First-principles data

Within r2SCAN+SOC, Sr2Ca2La4In7Sn [No. 166] (two widely spaced dopants) (remark: doubtful: it includes the strain energy of another functional's geometry) is found to have a pair interaction energy E_int (negative values indicate attraction) of -0.049 eV.
InBiS [No. 12] was studied in optB88-vdW, where its average electron effective mass equals 0.13 m_0.
A neutral Cd vacancy (next to 3 O and 1 S) in Cd2OS [No. 156] (36-atom host supercell) was studied in HISS, where its maximum spin magnetic moment on a single atom equals 0.335 μB.
Within r2SCAN+D3(BJ), a neutral native I interstitial in ruthenium(III) iodide (RuI3) [No. 193] (24-atom host supercell) is found to have a maximum change in position of a host atom of 0.722 Å.
An Au-for-Ni substitution (5-fold site) in YNi3Si3 [No. 139] (1 out of 12) was studied in HSE03, where its DOS within ~0.4 eV of EF equals 0.296 states/eV per atom.
Within DFT-r2SCAN, Pb substituting for Ti (site 2 of 3) in HfTi3C3N [R3m] (16.7% Pb) is found to have a unit cell dimension a of 3.168 Å, a unit-cell edge length c of 31.74 Å, a mean distance between the dopant and its 6 nearest neighbours of 2.646 Å and a ΔV_atom/V_atom of 8.552 %.
Neutral antisite Mo on the Zr sublattice in Zr2Mo3Si4 [No. 14] (36-atom host supercell) was studied in DFT-HSE06, where its DOS within ~0.4 eV of EF equals 0.460 states/eV per atom.
Within DFT (LDA), a Pb-for-Si substitution (6-fold site) in Sc2ZrNi4Si4 [No. 71] (1 out of 16) (remark: doubtful: it includes the strain energy of another functional's geometry) is found to have an energy of substitution of 2.65 eV.
Within PET-OMat-S (machine-learned potential), ZnCd3Hg6S2Te8 [No. 8] is found to have a bulk modulus B0 of 37 GPa.
SnSi6C7 [No. 146] was studied in PET-OMat-S (machine-learned potential), where its C44 equals 144.2 GPa, its νH equals 0.171 and its HV (empirical estimate) equals 24.39 GPa.
Within DFT-r2SCAN, the (110) ScCuSnS3 surface [No. 36] (10.8 Å thin film) is found to have a specific surface energy of 0.43 J m⁻².
the (11-20) SrRh2Zn surface [No. 166] (10.9 Å thin film) was studied in DFT-PBEsol, where its specific surface energy equals 1.34 J m⁻².
Within PET-MAD-S 1.6 (machine-learned potential), Cs2SiH6 [No. 164] (remark: doubtful: it relaxed to a cell whose proportions differ from the given one's by over 8%) is found to have a bulk modulus B0 of 17 GPa.
Within DFT-PBEsol, Y2PdAuAl4 [No. 38] is found to have a Debye temperature from elastic constants of 387.7 K.
Sr2Cu2ScAlN2 [No. 74] was studied in DFT-HSE06, where its mean atomic volume equals 18.7 Å³/atom.
the (010) In4GaPSb4 surface [No. 8] (8.9 Å thin film) was studied in PET-OMat-S+D3(BJ) (machine-learned potential), where its specific surface energy equals 0.58 J m⁻².